Relaxed structures from a DFT study of C on Si's site near the interface of SiO2 on the polar faces of 4H-SiC (model 3)

They can include metastable forms and reference structures, such as a clean host or a free molecule. Learned potentials proposed many of the starting structures, and made any amorphous part.

A periodic cell (C92H8O62Si118, charge -2), relaxed in HSE06:
280
Lattice="11.0972 0 0 -0.4268 11.089 0 -0.2774 0.1456 26.3739" pbc="T T T"
C 4.13 4.507 0.615
C 3.279 7.494 0.607
C 8.049 0.794 0.698
C 5.042 1.532 0.712
C 7.146 3.77 0.697
C 5.526 9.646 0.684
C 0.052 0.058 0.777
C 1.97 2.187 0.769
C 10.143 3.012 0.767
C 1.161 5.214 0.786
C 9.309 5.97 0.813
C 6.327 6.718 0.775
C 0.345 8.175 0.828
C 8.535 8.986 0.84
C 2.424 10.417 0.844
Si 9.792 1.266 1.33
Si 6.746 2.03 1.343
Si 3.726 2.76 1.261
Si 5.86 4.991 1.328
Si 2.872 5.746 1.295
Si 5.024 7.947 1.324
Si 4.2 10.888 1.3
Si 0.739 3.486 1.395
Si 8.863 4.244 1.355
Si -0.094 6.457 1.408
Si 8.045 7.211 1.377
Si 2.036 8.675 1.417
Si 7.19 10.184 1.391
Si 10.251 9.453 1.461
Si 1.647 0.55 1.657
C 9.757 1.271 3.243
C 6.742 2.023 3.217
C 3.737 2.783 3.155
C 8.867 4.235 3.237
C 5.873 4.989 3.205
C 2.891 5.742 3.195
C 8.033 7.223 3.249
C 5.018 7.946 3.209
C 7.177 10.162 3.246
C 4.189 10.882 3.183
C 0.757 3.477 3.28
C -0.088 6.457 3.28
C 2.041 8.688 3.298
C 10.206 9.438 3.326
C 1.656 0.555 3.431
Si 5.445 3.259 3.843
Si 4.594 6.222 3.845
Si 6.306 0.297 3.869
Si 3.396 1.066 3.933
Si 8.457 2.501 3.872
Si 2.474 4.001 3.85
Si 10.582 4.724 3.89
Si 7.592 5.479 3.857
Si 1.617 6.964 3.894
Si 9.744 7.706 3.917
Si 6.733 8.436 3.864
Si 3.753 9.186 3.879
Si 8.885 10.648 3.903
Si 0.362 1.747 4.002
Si 0.791 9.95 4.035
C 3.549 1.118 5.69
C 5.486 3.304 5.728
C 2.48 4.013 5.741
C 7.605 5.486 5.745
C 4.595 6.228 5.734
C 6.351 0.277 5.75
C 8.458 2.497 5.755
C 10.602 4.696 5.771
C 1.609 7.002 5.776
C 9.735 7.7 5.793
C 6.728 8.421 5.75
C 3.755 9.191 5.763
C 8.855 10.624 5.77
C 0.386 1.634 5.898
C 0.744 10.059 5.921
Si 6.735 2.021 6.339
Si 3.773 2.752 6.333
Si 5.889 5.001 6.347
Si 4.176 10.944 6.348
Si 9.753 1.225 6.425
Si 0.799 3.429 6.39
Si 8.879 4.224 6.358
Si 2.886 5.739 6.37
Si -0.087 6.458 6.391
Si 8.028 7.207 6.37
Si 5.013 7.949 6.368
Si 2.031 8.761 6.414
Si 7.169 10.141 6.373
Si 10.162 9.476 6.455
C 0.89 0.337 6.704
C 1.535 0.53 8.147
C 6.708 2.018 8.229
C 3.73 2.776 8.229
C 8.868 4.247 8.241
C 5.86 4.989 8.236
C 4.159 10.893 8.246
C 9.671 1.288 8.286
C 0.757 3.502 8.272
C 2.878 5.729 8.261
C -0.09 6.464 8.281
C 8.005 7.197 8.256
C 5.004 7.932 8.258
C 2.028 8.679 8.297
C 10.119 9.384 8.331
C 7.148 10.131 8.265
Si 10.968 0.049 8.831
Si 4.985 1.535 8.838
Si 2.028 2.235 8.829
Si 7.149 3.748 8.819
Si 2.422 10.434 8.832
Si 7.986 0.78 8.857
Si 10.135 2.992 8.864
Si 4.142 4.481 8.86
Si 1.178 5.226 8.894
Si 9.295 5.976 8.87
Si 6.3 6.711 8.857
Si 3.297 7.445 8.903
Si 0.319 8.192 8.935
Si 8.43 8.905 8.922
Si 5.427 9.663 8.864
C 7.979 0.762 10.733
C 4.979 1.533 10.733
C 10.134 2.988 10.747
C 7.149 3.751 10.689
C 6.303 6.712 10.738
C 2.024 2.264 10.774
C 4.129 4.485 10.762
C 1.165 5.235 10.8
C 9.307 5.98 10.761
C 3.284 7.433 10.819
C 8.432 8.896 10.838
C 5.422 9.648 10.758
C 2.424 10.418 10.761
C 10.526 11.145 10.819
C 0.323 8.204 10.86
Si 6.702 2.016 11.257
Si 8.869 4.241 11.289
Si 5.858 4.98 11.279
Si 4.143 10.893 11.348
Si 1.57 0.55 11.396
Si 9.653 1.279 11.398
Si 3.736 2.768 11.419
Si 0.73 3.501 11.371
Si 2.859 5.7 11.447
Si -0.096 6.474 11.442
Si 8.009 7.153 11.421
Si 5.008 7.918 11.367
Si 7.133 10.134 11.369
Si 2.034 8.706 11.453
Si 10.132 9.442 11.488
C 6.697 1.997 13.071
C 8.895 4.254 13.117
C 5.841 4.987 13.099
C 5.015 7.881 13.248
C 4.171 10.884 13.246
C 1.589 0.59 13.296
C 9.592 1.303 13.34
C 0.699 3.516 13.265
C 7.122 10.109 13.251
C 3.776 2.782 13.417
C 2.852 5.679 13.417
C -0.072 6.488 13.371
C 8.013 7.102 13.353
C 2.069 8.729 13.406
C 10.14 9.459 13.468
Si 6.305 0.334 13.744
Si 0.223 1.795 13.811
Si 8.265 2.653 13.83
Si 4.619 6.139 13.834
Si 6.728 8.35 13.819
Si 3.341 1.026 13.88
Si 5.629 3.3 13.854
Si 10.505 4.759 13.859
Si 7.52 5.262 13.854
Si 3.841 9.165 13.931
Si 2.377 3.914 14.003
Si 1.64 7.002 14.007
Si 9.702 7.683 13.993
Si 0.792 9.998 14.039
Si 8.763 10.662 13.973
C 7.142 3.729 15.076
O 6.43 0.556 15.367
O 0.085 1.874 15.43
O 6.696 8.249 15.449
O 3.41 0.852 15.512
O 10.21 4.831 15.503
O 4.841 5.937 15.453
H 9.685 7.644 15.478
O 2.045 3.643 15.647
O 4.216 9.145 15.572
O 8.443 10.678 15.616
O 1.769 7.203 15.655
O 1.007 10.25 15.695
H 7.147 3.72 16.16
Si 7.092 11.098 16.421
Si 1.012 2.655 16.483
Si 5.537 8.743 16.457
Si 2.39 0.177 16.561
Si 4.703 6.047 17.042
Si 10.52 4.889 17.08
Si 1.863 6.765 17.203
O 1.699 1.456 17.309
O 6.284 9.947 17.252
O 7.896 1.183 17.452
O 0.017 3.44 17.493
O 0.585 5.889 17.489
O 3.172 5.877 17.475
O 5.202 7.532 17.479
O 5.501 4.864 17.783
O 2.715 10.553 17.794
O 9.34 5.489 18.026
O 1.836 7.852 18.407
Si 7.604 1.656 18.942
O 7.044 3.171 18.984
Si 5.739 4.104 19.182
Si 9.645 6.273 19.438
O 10.53 7.649 19.429
Si 2.593 10.542 19.403
O 4.486 3.179 19.624
O 6.525 0.688 19.678
Si 0.934 8.22 19.712
O 8.996 1.58 19.769
O 1.176 9.832 19.824
O 3.846 9.628 19.901
O 3.076 0.947 20.05
O 8.195 6.697 19.993
O 6.015 5.22 20.313
O 10.426 5.185 20.366
O 5.893 7.87 20.501
Si 3.855 2.189 20.752
Si 6.794 6.557 20.774
Si 4.79 8.94 21.021
O 1.384 7.638 21.166
Si 6.285 0.609 21.289
Si 9.066 1.669 21.378
O 5.028 1.543 21.663
O 2.936 3.068 21.739
O 5.597 10.165 21.727
O 9.458 3.163 21.791
Si 10.372 4.484 21.82
O 10.118 0.634 22.012
O 7.605 1.251 21.962
O 3.829 8.138 22.026
O 2.8 5.713 22.093
O 7.13 6.373 22.346
Si 2.487 7.291 22.308
O 0.716 4.147 22.434
Si 2.317 4.265 22.63
O 9.639 5.522 22.789
O 8.785 9.63 23.292
Si 8.255 5.985 23.435
Si 9.514 11.065 23.477
O 2.043 7.621 23.86
O -0.115 11.071 24.138
O 2.732 4.193 24.201
O 8.677 7.272 24.286
O 9.018 0.835 24.467
O 7.752 4.912 24.494
O 6.482 8.635 24.528
Si 8.087 8.738 24.451
O 5.286 4.136 24.627
O 7.148 2.434 24.686
O 3.993 9.105 24.691
O 5.975 11.108 24.688
O 4.073 6.408 24.762
Si 3.927 4.829 25.135
Si 3.183 7.742 25.08
Si 7.598 1 25.23
Si 6.76 3.878 25.23
Si 5.409 9.676 25.221
Si 0.83 0.407 25.608
O 1.37 1.977 25.74
O 8.575 9.404 25.823
O 1.748 10.557 25.809
H 4.777 1.665 25.989
H 9.911 3.173 26.045
H 0.82 5.335 26.063
H 9.069 6.13 26.099
H 6.071 6.865 26.056
H 0.064 8.338 26.106

A periodic cell (C183H16O124Si237), relaxed in HSE06:
560
Lattice="10.6704 11.089 0 -11.524 11.089 0 -0.2774 0.1456 26.3739" pbc="T T T"
C 4.108 4.486 0.631
C 3.271 7.475 0.6
C 3.69 15.59 0.613
C 2.838 18.585 0.605
C 5.506 9.639 0.697
C -5.599 9.657 0.698
C -3.495 11.882 0.68
C 7.606 11.876 0.696
C -6.504 12.616 0.727
C 4.601 12.615 0.714
C -1.398 14.104 0.741
C -4.399 14.853 0.696
C 6.708 14.856 0.685
C 0.033 0.054 0.763
C 1.951 2.182 0.767
C -0.97 3.01 0.756
C 1.147 5.212 0.775
C -1.806 5.967 0.808
C -4.791 6.716 0.771
C 6.307 6.705 0.784
C 0.329 8.168 0.807
C -2.591 8.979 0.83
C 8.514 8.979 0.835
C -8.693 10.415 0.845
C 2.409 10.41 0.84
C -0.393 11.142 0.757
C 1.527 13.272 0.756
C 0.724 16.313 0.756
C -2.232 17.059 0.802
C -0.096 19.265 0.814
Si 3.284 13.843 1.245
Si -2.251 4.243 1.336
Si 2.858 5.734 1.285
Si -6.093 7.948 1.312
Si 5.006 7.936 1.319
Si -6.924 10.891 1.309
Si 4.184 10.883 1.292
Si -1.756 12.355 1.286
Si 9.347 12.352 1.302
Si -4.793 13.116 1.325
Si 6.31 13.118 1.323
Si -7.821 13.833 1.27
Si 0.297 14.589 1.348
Si -2.682 15.333 1.331
Si -5.686 16.067 1.324
Si 5.418 16.074 1.31
Si 2.434 16.836 1.275
Si 0.721 3.488 1.372
Si -0.111 6.452 1.386
Si -3.073 7.205 1.362
Si 2.026 8.656 1.381
Si -0.873 9.445 1.419
Si -3.927 10.187 1.377
Si 7.174 10.18 1.384
Si -0.536 17.547 1.38
Si -3.498 18.293 1.365
Si 1.594 19.758 1.399
Si -1.292 20.539 1.434
Si -9.904 11.634 1.629
Si 1.196 11.633 1.629
C -2.245 4.235 3.227
C 2.88 5.727 3.193
C -3.086 7.216 3.243
C -6.094 7.945 3.207
C 5.005 7.939 3.212
C -3.94 10.166 3.249
C -6.947 10.894 3.228
C 4.166 10.888 3.205
C -1.799 12.365 3.207
C 9.314 12.362 3.23
C -4.803 13.109 3.21
C 6.304 13.111 3.21
C -7.814 13.838 3.2
C 3.294 13.854 3.171
C 0.317 14.59 3.237
C -2.673 15.326 3.223
C -5.673 16.063 3.211
C 5.429 16.071 3.199
C 2.452 16.828 3.186
C -3.507 18.306 3.247
C 0.744 3.481 3.266
C -0.101 6.452 3.267
C 2.036 8.664 3.267
C -0.925 9.425 3.294
C 7.166 10.161 3.253
C -0.528 17.551 3.26
C 1.603 19.771 3.289
C -1.338 20.523 3.314
C -9.914 11.631 3.405
C 1.185 11.633 3.418
Si 2.454 3.999 3.848
Si -3.523 5.473 3.843
Si 4.578 6.213 3.842
Si -3.09 13.598 3.842
Si 8.021 13.595 3.846
Si -6.099 14.336 3.831
Si 5.011 14.346 3.823
Si 2.029 15.097 3.832
Si -3.952 16.563 3.845
Si 4.153 17.308 3.835
Si -0.533 4.724 3.873
Si 1.607 6.942 3.879
Si -1.375 7.692 3.887
Si -4.38 8.433 3.854
Si 6.72 8.431 3.857
Si -7.359 9.171 3.876
Si 3.739 9.169 3.868
Si 0.764 9.886 3.95
Si -2.225 10.653 3.878
Si 8.877 10.652 3.889
Si -5.238 11.389 3.856
Si 5.873 11.387 3.853
Si -8.222 12.126 3.935
Si 2.915 12.14 3.889
Si -0.119 12.884 3.91
Si -0.962 15.828 3.865
Si 1.177 18.046 3.878
Si -1.794 18.792 3.89
Si 0.336 1.763 3.955
Si -10.324 9.926 3.99
C -2.621 2.499 5.74
C 2.461 4.003 5.744
C -3.516 5.47 5.737
C 4.583 6.215 5.735
C -4.38 8.427 5.745
C 6.72 8.428 5.747
C -5.267 11.39 5.745
C 5.875 11.382 5.743
C -3.096 13.6 5.738
C -6.114 14.317 5.726
C 5.027 14.342 5.72
C 2.034 15.104 5.733
C -3.95 16.564 5.738
C 4.159 17.308 5.729
C -0.512 4.699 5.761
C 1.61 6.949 5.768
C -1.376 7.682 5.774
C -7.358 9.171 5.765
C 3.736 9.175 5.76
C 0.755 9.902 5.821
C -2.243 10.647 5.767
C 8.864 10.646 5.774
C 2.9 12.14 5.773
C -0.111 12.88 5.788
C -0.953 15.836 5.757
C 1.173 18.082 5.767
C -1.782 18.814 5.776
C 0.47 1.641 5.865
C -10.289 10.105 5.89
C -8.397 12.076 5.854
Si 6.316 13.105 6.349
Si 5.44 16.072 6.348
Si -1.333 1.258 6.393
Si 0.784 3.462 6.396
Si -2.227 4.235 6.359
Si 2.886 5.72 6.38
Si -0.09 6.445 6.391
Si -3.09 7.197 6.367
Si -6.085 7.936 6.373
Si 5.012 7.935 6.373
Si -9.063 8.727 6.418
Si 2.037 8.669 6.412
Si -0.96 9.41 6.413
Si 7.155 10.148 6.374
Si -3.963 10.151 6.371
Si -6.984 10.895 6.393
Si 4.171 10.897 6.383
C -9.916 11.638 6.416
Si 1.181 11.644 6.404
Si -1.816 12.373 6.383
Si -4.813 13.108 6.351
Si -7.831 13.83 6.38
Si 3.318 13.869 6.367
Si 0.33 14.608 6.384
Si -2.662 15.332 6.357
Si -5.671 16.062 6.351
Si 2.455 16.832 6.374
Si -0.521 17.565 6.39
Si -3.509 18.299 6.368
Si -1.353 20.551 6.421
C -9.916 11.641 8.081
C -2.225 4.247 8.236
C -3.083 7.202 8.248
C -4.804 13.107 8.23
C 6.298 13.107 8.228
C -7.79 13.862 8.249
C 3.308 13.863 8.246
C -2.652 15.337 8.236
C -5.663 16.072 8.233
C 5.436 16.074 8.232
C -3.508 18.292 8.248
C 0.762 3.513 8.273
C 2.883 5.725 8.266
C -0.089 6.471 8.277
C -6.087 7.932 8.257
C 5.009 7.933 8.259
C 2.035 8.675 8.298
C -0.953 9.418 8.3
C -3.944 10.14 8.255
C 7.156 10.139 8.256
C -6.934 10.89 8.263
C 4.162 10.892 8.263
C 1.178 11.644 8.296
C -1.808 12.368 8.256
C 9.29 12.368 8.256
C 0.336 14.604 8.271
C 2.455 16.817 8.262
C -0.516 17.565 8.276
C 1.609 19.764 8.295
C -1.379 20.508 8.3
Si -3.94 3.752 8.829
Si -4.367 14.841 8.829
Si -0.088 0.062 8.874
Si 2.036 2.262 8.862
Si -0.949 3.002 8.867
Si 4.151 4.488 8.883
Si 1.183 5.237 8.909
Si -1.797 5.978 8.876
Si -4.788 6.711 8.863
Si 6.309 6.711 8.861
Si 3.306 7.438 8.921
Si 0.329 8.194 8.942
Si -2.655 8.914 8.915
Si -5.654 9.656 8.878
Si 5.445 9.657 8.882
Si -8.653 10.416 8.86
Si 2.458 10.402 8.915
Si -0.535 11.146 8.927
Si -3.516 11.87 8.857
Si 7.584 11.868 8.856
Si -6.521 12.625 8.863
Si 4.578 12.626 8.865
Si 1.615 13.373 8.915
Si -1.376 14.092 8.87
Si 3.725 15.58 8.882
Si 0.754 16.33 8.908
Si -2.223 17.068 8.876
Si 2.88 18.53 8.916
Si -0.097 19.286 8.938
Si -3.08 20.005 8.915
C -0.95 2.994 10.74
C -3.935 3.755 10.689
C -4.779 6.715 10.737
C -3.52 11.857 10.725
C 7.578 11.857 10.723
C -6.529 12.625 10.741
C 4.568 12.625 10.747
C -1.375 14.081 10.746
C -4.361 14.844 10.689
C -5.206 17.804 10.736
C 4.143 4.489 10.772
C 1.177 5.241 10.804
C -1.778 5.984 10.758
C 3.298 7.433 10.828
C -2.643 8.905 10.826
C -5.657 9.65 10.759
C 5.442 9.65 10.764
C -8.655 10.419 10.767
C 2.455 10.407 10.807
C -11.622 11.159 10.798
C -0.541 11.155 10.835
C -9.483 13.362 10.783
C 1.619 13.379 10.821
C 3.717 15.58 10.773
C 0.75 16.332 10.805
C -2.205 17.073 10.757
C 2.871 18.525 10.822
C -3.067 19.995 10.824
C 0.337 8.21 10.86
C -0.09 19.298 10.852
Si -2.216 4.248 11.296
Si -5.223 4.986 11.293
Si -4.802 13.11 11.267
Si 6.297 13.11 11.269
Si -2.643 15.337 11.298
Si -5.651 16.075 11.292
Si 0.74 3.511 11.385
Si -3.074 7.159 11.427
Si -6.074 7.919 11.377
Si 5.023 7.919 11.382
Si -3.945 10.138 11.375
Si 7.155 10.139 11.376
Si -6.933 10.894 11.364
Si 4.172 10.893 11.385
Si -9.918 11.65 11.417
Si 1.179 11.651 11.432
Si -1.858 12.383 11.418
Si 9.246 12.381 11.401
Si -7.768 13.864 11.443
Si 0.312 14.608 11.403
Si -3.5 18.248 11.425
Si 2.871 5.703 11.468
Si -0.085 6.479 11.455
Si -9.049 8.706 11.467
Si 2.05 8.699 11.488
Si -0.949 9.439 11.508
Si 3.335 13.87 11.461
Si 2.444 16.795 11.466
Si -0.513 17.569 11.453
Si -1.37 20.533 11.489
C -2.186 4.259 13.116
C -5.24 4.992 13.105
C -4.809 13.089 13.073
C 6.29 13.089 13.076
C -2.615 15.349 13.118
C -5.669 16.081 13.104
C -6.068 7.884 13.248
C -3.958 10.113 13.246
C 7.142 10.113 13.249
C -6.911 10.887 13.248
C 0.712 3.522 13.267
C -3.069 7.109 13.35
C 5.029 7.884 13.253
C 4.193 10.889 13.268
C -9.917 11.685 13.298
C 1.179 11.687 13.313
C -1.915 12.397 13.342
C 9.187 12.393 13.328
C 0.282 14.616 13.281
C -3.495 18.199 13.347
C 2.865 5.682 13.426
C -0.059 6.494 13.373
C -9.014 8.733 13.404
C 2.083 8.73 13.423
C -7.732 13.874 13.424
C 3.371 13.877 13.439
C 2.438 16.773 13.423
C -0.487 17.585 13.371
C -0.943 9.467 13.468
C -1.366 20.56 13.451
Si -5.203 11.425 13.749
Si 0.24 1.802 13.817
Si -2.812 2.659 13.834
Si -4.356 8.355 13.825
Si 6.743 8.355 13.826
Si 5.902 11.427 13.762
Si -0.189 12.894 13.83
Si -3.244 13.75 13.839
Si 4.207 17.232 13.846
Si -0.58 4.766 13.87
Si -3.559 5.268 13.86
Si 4.633 6.142 13.851
Si -7.24 9.167 13.94
Si -8.165 12.118 13.895
Si 2.935 12.119 13.909
Si -5.877 14.394 13.863
Si 5.225 14.395 13.87
Si -1.012 15.859 13.878
Si -3.989 16.357 13.86
Si 2.389 3.917 14.019
Si 1.652 7.003 14.028
Si -1.382 7.688 14.001
Si 3.86 9.166 13.953
Si -10.288 10.003 14.045
Si -2.323 10.668 13.984
Si 8.781 10.668 13.976
Si 1.963 15.011 14.026
Si 1.225 18.098 14.018
Si -1.808 18.784 13.992
Si 0.807 10.002 14.058
C -3.93 3.733 15.08
C -4.365 14.823 15.079
O 0.089 1.875 15.427
O 6.715 8.249 15.449
O -4.389 8.254 15.449
O -5.084 11.645 15.364
O 6.037 11.654 15.376
O -0.34 12.973 15.441
O -0.883 4.838 15.502
O -6.24 5.939 15.456
O 4.858 5.934 15.46
H -1.401 7.658 15.483
O -8.103 11.938 15.517
O 2.994 11.936 15.531
O -1.322 15.933 15.509
H -1.825 18.765 15.474
O 2.047 3.639 15.649
O -6.865 9.147 15.57
O 4.24 9.144 15.582
O -2.647 10.687 15.616
O 8.467 10.683 15.611
O 1.772 7.205 15.666
O -10.08 10.255 15.69
O 1.01 10.257 15.702
O 1.624 14.734 15.656
O 1.347 18.309 15.655
H -3.926 3.727 16.165
H -4.364 14.815 16.164
Si -3.998 11.106 16.429
Si 7.123 11.1 16.436
Si 1.011 2.654 16.493
Si -5.546 8.745 16.467
Si 5.562 8.74 16.472
Si 0.587 13.752 16.502
Si -9.125 11.265 16.573
Si 1.965 11.269 16.584
Si 4.281 17.138 17.05
Si -0.579 4.89 17.088
Si 4.717 6.043 17.056
Si -1.008 15.989 17.093
Si 1.867 6.763 17.22
Si 1.438 17.866 17.209
O 6.312 9.945 17.255
O -4.801 9.951 17.253
O -9.822 12.544 17.309
O 1.274 12.552 17.318
O -3.636 12.294 17.442
O 0.004 3.434 17.488
O 0.597 5.874 17.489
O 3.183 5.885 17.475
O -5.884 7.533 17.48
O 5.227 7.527 17.484
O 7.502 12.27 17.463
O -0.414 14.539 17.497
O 0.161 16.986 17.476
O 2.746 16.977 17.463
O -8.377 10.547 17.797
O 2.705 10.546 17.81
O -6.014 15.944 17.787
O 5.07 15.948 17.778
O -1.763 5.5 18.016
O -2.185 16.586 18.036
O 1.829 7.85 18.417
O 1.407 18.95 18.408
Si -3.923 12.746 18.942
Si 7.182 12.75 18.95
O -4.474 14.263 19.003
O 6.601 14.255 18.97
Si -5.782 15.193 19.197
Si 5.297 15.184 19.18
Si -1.468 6.272 19.439
O -0.579 7.644 19.431
Si -8.501 10.54 19.411
Si 2.573 10.542 19.422
Si -1.891 17.377 19.449
O -0.997 18.745 19.426
O -7.038 14.274 19.637
O 4.04 14.261 19.613
Si 0.919 8.216 19.72
O -5.004 11.774 19.67
O 6.113 11.768 19.681
Si 0.501 19.317 19.713
O -9.922 9.838 19.827
O 1.158 9.827 19.836
O -2.525 12.643 19.752
O 8.568 12.71 19.786
O -7.252 9.621 19.905
O 3.828 9.634 19.918
O -2.918 6.685 19.999
O -8.441 12.035 20.05
O -3.343 17.813 19.986
O 2.624 12.038 20.059
O -5.102 5.208 20.314
O -5.51 16.319 20.319
O -0.686 5.174 20.354
O -1.127 16.295 20.395
O -5.219 7.856 20.519
O 5.873 7.882 20.492
Si 3.415 13.278 20.749
Si -4.319 6.54 20.778
Si -7.666 13.275 20.758
Si -4.742 17.666 20.765
Si -6.312 8.937 21.03
Si 4.776 8.945 21.03
O 1.375 7.624 21.169
O 0.95 18.726 21.164
Si -5.239 11.692 21.282
Si 5.852 11.696 21.29
Si -2.449 12.725 21.358
Si 8.618 12.793 21.393
O -5.5 10.162 21.73
O 5.585 10.167 21.741
O -6.489 12.631 21.668
O 4.594 12.633 21.654
O 2.504 14.161 21.743
O -1.684 3.2 21.832
Si -0.738 4.502 21.819
O -8.592 14.14 21.753
O -2.028 14.206 21.777
Si -1.164 15.556 21.829
O 3.822 8.133 22.039
O -7.279 8.155 22.048
O -1.412 11.67 21.991
O 9.685 11.766 22.023
O -3.911 12.325 21.955
O 7.167 12.342 21.977
O 2.802 5.697 22.098
O 2.381 16.81 22.104
Si 2.483 7.275 22.298
O -4.402 17.503 22.342
Si 2.052 18.386 22.302
O 0.701 4.142 22.426
O -3.982 6.342 22.354
O 0.285 15.259 22.446
Si 2.3 4.252 22.623
Si 1.885 15.361 22.623
O -1.437 5.578 22.781
O -1.935 16.529 22.836
O -2.307 9.574 23.286
O 8.743 9.665 23.293
Si -2.844 5.962 23.426
Si -3.296 17.093 23.434
Si -1.592 11.019 23.45
Si 9.494 11.088 23.469
O 2.045 7.585 23.864
O 1.597 18.71 23.861
O -0.126 11.044 24.126
O -11.229 11.058 24.132
O 2.689 4.183 24.21
O 2.3 15.285 24.203
O -2.502 7.234 24.34
O -2.808 18.38 24.261
Si -3.039 8.722 24.448
Si -3.435 19.827 24.444
O -3.292 4.836 24.466
O -4.647 8.678 24.537
O -2.521 11.86 24.457
O 8.594 11.949 24.489
O -3.884 16.101 24.536
O 6.487 8.592 24.571
O 4.866 15.269 24.62
O -7.14 9.13 24.709
O 3.993 9.072 24.704
O 5.983 11.065 24.691
O -5.18 11.158 24.701
O 6.639 13.485 24.697
O -4.289 13.563 24.676
O -6.289 15.123 24.653
O 4.085 6.365 24.784
O 3.638 17.512 24.78
Si 3.898 4.786 25.132
Si 3.187 7.702 25.063
Si -7.935 7.751 25.065
Si 3.491 15.928 25.118
Si 5.407 9.644 25.222
Si -5.725 9.711 25.215
Si -3.933 12.096 25.2
Si 7.158 12.072 25.219
Si -4.789 14.971 25.221
Si 6.331 14.958 25.205
Si -10.706 11.491 25.585
Si 0.394 11.486 25.578
O 1.363 1.971 25.741
O 0.936 13.056 25.732
O -2.538 9.393 25.82
O 8.571 9.406 25.826
O -9.36 10.556 25.812
O 1.742 10.554 25.806
H -1.204 3.175 26.033
H -6.783 12.744 26.003
H 4.335 12.744 25.99
H -1.641 14.272 26.018
H 0.391 16.451 26.033
H 0.814 5.336 26.051
H -2.052 6.131 26.093
H 6.052 6.847 26.064
H -5.049 6.867 26.051
H 0.048 8.322 26.084
H -2.48 17.226 26.086
H -0.372 19.431 26.092
